Simulation summary

Crystal & Space group & System & Method & Remark & Result \\
\hline
Pb3ZrTi2O9 & Pmm2 & neutral antisite Zr on the Pb sublattice (site 1 of 2), cell size N_atoms = 30 & BLYP & doubtful & net spin moment of the cell 0.212 μB; largest spin moment on one atom 0.057 μB \\
titanium dioxide (anatase) & - & substitutional N on the O site, 25% N-doped, under +2.4% (001) epitaxial strain & DFT-PBE & - & net spin moment of the cell 1 μB \\
Sc2YGaN4 & Pmmm & neutral Sc vacancy, cell size N_atoms = 32 & DFT-PBEsol & doubtful: the moment doesn't fit the electron count, so bands are partly filled on this k-mesh & net spin moment of the cell 0.887 μB; largest spin moment on one atom 0.109 μB \\
zirconium germanate & I41/a & neutral Ge vacancy, cell size N_atoms = 24 & DFT-PBE & doubtful & net spin moment of the cell 4 μB; largest spin moment on one atom 0.426 μB \\
α-cristobalite silica & - & substitutional Sb on the Si site, 1 in every 8 substituted & DFT-PBE & - & net spin moment of the cell 1 μB; largest spin moment on one atom 0.214 μB \\
Li2CoCl4 & Cmmm & substitutional Sb on the Co site, 1 in every 4 substituted & DFT-PBEsol & - & net spin moment of the cell 7.999 μB; largest spin moment on one atom 2.340 μB \\
SnGe2Si3N8 & Pm & substitutional Bi on the Si site (site 1 of 3), 1 in every 6 substituted & DFT (r2SCAN) & doubtful & net spin moment of the cell 0.500 μB; largest spin moment on one atom 0.093 μB \\
fcc nickel & - & substitutional In dopant, with 12.5% indium & RPBE & doubtful & net spin moment of the cell 3.255 μB \\
Ti2Pt2GeSi & P-4m2 & As substituting for Ge, 1 in 4 & vdW-DF & doubtful: the moment doesn't fit the electron count, so bands are partly filled on this k-mesh & net spin moment of the cell 0.689 μB; largest spin moment on one atom 0.110 μB \\
Zr4PtPd3Si4 & Pm & V substituting for Zr (site 2 of 4), 1 in 8 & DFT-PBE & doubtful: the moment doesn't fit the electron count, so bands are partly filled on this k-mesh & net spin moment of the cell 0.772 μB; largest spin moment on one atom 0.885 μB \\
Ga4TeSe2S & P2/m & substitutional Cl on the Te site, with 25% chlorine & PBE+D3 & doubtful & net spin moment of the cell 0.339 μB; largest spin moment on one atom 0.097 μB \\
Al2GeSiO7 & Cm & Sb substituting for Si, 1 in 4 & r2SCAN+rVV10 & - & net spin moment of the cell 1 μB; largest spin moment on one atom 0.165 μB \\
willemite-II silicon nitride & - & neutral Si vacancy, cell size N_atoms = 28 & PBEsol+D3 & - & net spin moment of the cell 4 μB; largest spin moment on one atom 0.610 μB \\
Al2CS & R3m & substitutional As on the C site, at a (0001) biaxial strain of -2% (ordered structure's axes), site fraction 1/7 & HSEsol & doubtful & net spin moment of the cell 0.250 μB; largest spin moment on one atom 0.005 μB \\
Rb4HCl3 & P4/mmm & Se substituting for Cl (site 1 of 2), 1 in 12 & DFT (LDA) & - & net spin moment of the cell 1 μB; largest spin moment on one atom 0.532 μB \\
ferroelectric LiTaO3 & R3c & W substituting for Ta, 1 in 8 & RPBE & doubtful & net spin moment of the cell 0.333 μB; largest spin moment on one atom 0.112 μB \\
Y2InN3 & I4/mmm & substitutional Cd on the In site, 1 in every 5 substituted & DFT-PBEsol & doubtful: the moment doesn't fit the electron count, so bands are partly filled on this k-mesh & net spin moment of the cell 0.555 μB; largest spin moment on one atom 0.045 μB \\
magnesium orthogermanate & P-3m1 & substitutional P on the O site (site 1 of 2), 1 in every 16 substituted & SCAN & - & net spin moment of the cell 1 μB; largest spin moment on one atom 0.320 μB \\
calcium sulfide & F-43m & substitutional P on the S site, 1 in every 16 substituted & PBE+D3(BJ) & - & net spin moment of the cell 1 μB; largest spin moment on one atom 0.822 μB \\
LiCrSSe & R3m & neutral S-on-Se antisite, 28-atom cell & WC & - & net spin moment of the cell 21 μB; largest spin moment on one atom 2.779 μB \\
BiInS3 & - & Sn substituting for In in a sheet, 1 in 7 & r2SCAN+rVV10 & - & net spin moment of the cell 1 μB; largest spin moment on one atom 0.173 μB \\
Sc4AlInN6 & Cmmm & neutral N vacancy (site 1 of 4), cell size N_atoms = 24 & LAK & doubtful & net spin moment of the cell 0.185 μB; largest spin moment on one atom 0.029 μB \\
Al2PAs & R3m & neutral H interstitial, 28-atom cell & DFT (LDA) & doubtful & net spin moment of the cell 0.000 μB; largest spin moment on one atom 0.000 μB \\
LiMgAs & F-43m & neutral Mg vacancy, cell size N_atoms = 48 & DFT-PBE & doubtful: the moment doesn't fit the electron count, so bands are partly filled on this k-mesh & net spin moment of the cell 0.887 μB; largest spin moment on one atom 0.055 μB \\
YInAlN3 & P3m1 & substitutional Ti on the Al site, 1 in every 9 substituted & DFT-PBE & doubtful: the moment doesn't fit the electron count, so bands are partly filled on this k-mesh & net spin moment of the cell 0.570 μB; largest spin moment on one atom 0.290 μB \\
Mg2GeSiO6 & R3 & neutral antisite Mg on the Ge sublattice, cell size N_atoms = 40 & DFT-PBEsol & - & net spin moment of the cell 2 μB; largest spin moment on one atom 0.155 μB \\
Mg2ZnO3 & P-3m1 & substitutional Cl on the O site (next to 3 Mg and 3 Zn), 1 in every 12 substituted & PBE+D4 & doubtful & net spin moment of the cell 0.000 μB; largest spin moment on one atom 0.000 μB \\
BaScO2I & C2/c & Se substituting for I, 1 in 6 & DFT-PBEsol & - & net spin moment of the cell 1 μB \\
Cd4Hg2SSe5 & P3m1 & substitutional As on the Se site (site 2 of 5), 1 in every 15 substituted & DFT-PBE & doubtful: the moment doesn't fit the electron count, so bands are partly filled on this k-mesh & net spin moment of the cell 0.542 μB; largest spin moment on one atom 0.081 μB \\
In2Ga2Se3Te & P3m1 & P substituting for Se (site 3 of 3), 16.7% P & PBE+D3(BJ) & doubtful & net spin moment of the cell 0.102 μB; largest spin moment on one atom 0.024 μB \\
Rb3KH2F2 & I4/mmm & neutral H vacancy, cell size N_atoms = 32 & DFT-PBEsol & - & net spin moment of the cell 1 μB; largest spin moment on one atom 0.018 μB \\
ordered Mg0.5Zn0.5Se & P3m1 & substitutional As on the Se site (next to 1 Mg and 3 Zn), 1 in every 18 substituted & DFT-PBE & doubtful & net spin moment of the cell 0.310 μB; largest spin moment on one atom 0.059 μB \\